## FrCoF6 (R-3), on the lattice of FrRhF6
r2SCAN results
highest spin magnetic moment among all atomic sites: 1.474 Bohr magnetons

## Au2Cs3RbSb2 (#6)
PBEsol results
theoretical minimum direct band gap: 1.082 eV

## As3Ga4In2NSb2 (#1)
HSE06 results
remark: doubtful: it includes the strain energy of another functional's geometry
formation energy from the elements: -0.23 eV/atom

## CN3Nb4 (#42)
PBEsol results
volume: 10.8 Å^3/atom

## stannite Ag2CdGeSe4 (I-42m)
B3PW91 results
theoretical energy band gap: 1.12 eV

## H2Cd2O3 (P-3m1)
RPA@r2SCAN results
formation energy from the elements: -1.15 eV/atom

## As2Mg2O8Sr (#148)
PBEsol results
Θ_D (elastic): 455.4 K

## Cd2GaNaO4 (#121)
PBEsol results
K_0: 82 GPa

## beta-Ca3N2
r2SCAN results
remark: without LO-TO splitting
maximum zone-center phonon frequency (no LO-TO splitting): 442 cm-1

## BaBiHMg (#129)
PBEsol results
volume: 25.3 Å^3/atom

## AlSCl (P3m1), +1% uniaxial strain along [1-100]
HSE06+D3 results
theoretical minimum direct band gap: 5.110 eV
energy relative to the unstrained structure: 0.576 meV/atom
σ_uniaxial (tensile > 0): 0.812 GPa

## ordered KSe0.25S0.75 (#156)
r2SCAN results
density: 2.217 g cm⁻³
avg. NN distance r_NN: 2.732 Å
a-axis length: 5.115 Å
unit cell dimension c: 10.96 Å
mean nearest-neighbour (NN) separation for sulfur: 2.194 Å
mean nearest-neighbour (NN) separation for selenium: 2.291 Å

## MoNb3Ru2 (#65), +0.75% biaxial strain parallel to (001)
PET-MAD-S 1.6 (machine-learned potential) results
remark: without LO-TO splitting
maximum zone-center phonon frequency (no LO-TO splitting): 224 cm-1

## CdSSeZn (#156), -2.4% biaxial strain parallel to (0001)
PET-MAD-S 1.6 (machine-learned potential) results
volume: 23.3 Å^3/atom

## CaHg (#63)
HSE06 results
DOS near E_F (about ±0.2 eV): 0.590 states/eV per atom
avg. Fermi velocity v_F: 5.588 10⁵ m/s

## BeZn2Te3 (Cmc21)
B1WC results
theoretical energy band gap: 2.71 eV